First-principles data

r2SCAN meta-GGA predicts that InAg2La2 (Cmmm) has an occupation n_5d per La atom of 2.2, an occupied La 5d band center relative to the Fermi level of -1.94 eV, an occupation n_4f per La atom of 0.2, an occupied La 4f band center relative to the Fermi level of -1.40 eV, an occupation n_4d per Ag atom of 9.7 and an occupied Ag 4d band center relative to the Fermi level of -5.20 eV. r2SCAN+rVV10 gives Np2TlK3Se6 (C2/m) a hole mass parallel to the c-axis of 1.2 m_0 and a hole eff. mass (b direction) of 2.0 m_0. r2SCAN+U+rVV10 shifted to the HSE06 gap gives ordered Rb0.5K0.5FeCl4 (C2/m) a threshold energy for direct absorption of 1 per micrometer of 3.81 eV, a calculated absorption onset relative to the band gap of 0.15 eV, a threshold energy for direct absorption of 10 per micrometer of 3.91 eV, a linear absorption coefficient (direct transitions, 589 nm) of 0.00 per μm and a η_max of an ideal 0.5 μm thick solar cell (direct transitions only) of 0.3 %. r2SCAN meta-GGA predicts that PtCaSi (P2_13) (remark: metallic, and in good metals electrons carry most of the heat) has a carrier thermal conductivity at room temperature according to the Wiedemann–Franz law of 27 W/m-K, a K/μ of 3.95, a longitudinal sound velocity of 4.23 km/s, a speed of sound (transverse waves) of 1.84 km/s, an average sound speed v_avg of 2.08 km/s, a θ_Debye of 224 K and a minimum lattice thermal conductivity of 0.57 W/m-K.